compound & space group & system & method & surface energy [J m-2] \\
\hline
C2 Nb1 V1 & R$\bar{3}$m & (10$\bar{1}$0) slab, thickness t = 3.6 Å & DFT-PBE & 2.58 \\
Hf1 O4 W1 & Pmmm & (010) slab, thickness t = 3.4 Å & MACE-MPA-0 (machine-learned potential) & 1.38 \\